DFT results

Calculations on the CrFe2 (001) surface in No. 69 (thickness t = 5.9 Å) with DFT (PBEsol) (remark: not the ground state) yield a surface energy of 2.9 J/m2.
Calculations on the (010) surface of Ga5P4As in Cm (7.8 Å film) with HSE06@PBE yield an ionization energy of 5.7 eV.
Calculations on a (100)-oriented film of TaMoGe2Si2 (ca. 8 Å thick, in the ordered crystal's own setting, outermost Ge sites occupied by C) with DFT (PBE) yield a calculated band gap of 0.0 eV.
With PET-OMAD-S (machine-learned potential), we obtain for Si substituting for Sb (next to 3 Al and 1 In) in InAlSb2 in R3m (1 in 14) a substitution energy of 1.0 eV.